Formula & Space group & System & Theory & Result & experimental value \\
\hline
Al6Ge & P-4m2 & - & r²SCAN & V/N 17.0 Å³/atom & - \\
corundum-type Ti2O3 & - & - & HSE & formation enthalpy -3.06 eV per atom & formation enthalpy -3.151 eV/atom (298 K) \\
MgHfO3 & R3c & - & r²SCAN & formation enthalpy -3.44 eV per atom & - \\
BaVO3 (barium vanadium oxide) & Pm-3m, No. 221 & bands: r2scan, kelvin: 600 & r²SCAN+DMFT on the frontier bands at 600 K & instantaneous local magnetic moment along one axis from DMFT on the frontier bands 1.01 Bohr magnetons & - \\